## Hf4In2BN in No. 164, In-site Pb (Pb_In), 1 in 8
SCAN+rVV10 results
remark: doubtful: it includes the strain energy of another functional's geometry
substitution energy: 0.1 eV

## CsK2Au3Sb2 in No. 166, Cs-site Ba (Ba_Cs), 1 in 4
hybrid DFT (HSE06) results
remark: doubtful: it includes the strain energy of another functional's geometry
substitution energy: 0.2 eV

## TiNbCo6 in No. 187, Nb-site Sn (Sn_Nb), 1 in 6
MACE-MPA-0 (machine-learned potential) results
substitution energy: 1.1 eV

## Sr2Ir3PtGa4 in P-4m2, Si substituting for Ga (site 1 of 3), 1 in 16
r2SCAN+SOC results
substitution energy: -0.5 eV

## Ag2SbAlTe4 in No. 82, Ag-site Pb (Pb_Ag) (site 2 of 2), 1 in 10
r2SCAN+rVV10 results
remark: doubtful
substitution energy: 0.7 eV

## KNbO3 in P4mm, Ca substituting for K, 1 in 8
MACE-MPA-0 (machine-learned potential) results
substitution energy: -2.4 eV

## delafossite PtCoO2, Pt-site Cu (Cu_Pt), 1 in 7
r2SCAN-L results
remark: doubtful: it includes the strain energy of another functional's geometry
substitution energy: 0.0 eV

## In3Ga3B2As8 in Pm, Mg substituting for In (site 1 of 3), 1 in 6
hybrid DFT (HSE06) results
remark: doubtful: it includes the strain energy of another functional's geometry
substitution energy: 0.0 eV

## La2Ni2GeSi in No. 99, Si-site As (As_Si), 1 in 4
rev-vdW-DF2 results
remark: doubtful: it includes the strain energy of another functional's geometry
substitution energy: -0.7 eV

## C15 Laves phase TaV2, vanadium-site Ru (Ru_V), 1 in 16
DFT-PBEsol results
substitution energy: -1.8 eV

## In4Te2SeS in No. 160, In-site Al (Al_In) (site 1 of 4), 1 in 16
PET-OMat-S+D3(BJ) (machine-learned potential) results
substitution energy: -0.1 eV

## TaMn2Si in No. 225, Si-site Ge (Ge_Si), 1 in 8
PET-OMat-S (machine-learned potential) results
substitution energy: 0.7 eV